## MoPd3 (space group R-3m)
EAM (force field) results
bulk modulus: 144 GPa

## LaAg3Sb2 (space group P-3m1), +1.12% shear strain between [1-100] and [11-20]
DFT (PBEsol) results
theoretical band gap: 0.0 eV